Simulation summary

HSE06 + spin-orbit coupling predicts that free holes in potassium copper thorium sulfide (K2Cu2ThS4) in #12 has a thermopower at room temperature for a doping level of 1e+18 cm⁻³ of 595 uV/K, a thermopower at room temperature for a doping level of 1e+19 cm⁻³ of 397 uV/K, a thermopower at room temperature for a doping level of 1e+20 cm⁻³ of 202 uV/K and a thermopower at room temperature for a doping level of 1e+21 cm⁻³ of 41 uV/K. HSE06 + spin-orbit coupling predicts that n-type carriers in potassium cadmium bromide (K4CdBr6) in #167 has a thermopower at room temperature for a doping level of 1e+18 cm⁻³ of -382 uV/K, a thermopower at room temperature for a doping level of 1e+19 cm⁻³ of -194 uV/K and a thermopower at room temperature for a doping level of 1e+20 cm⁻³ of -59 uV/K.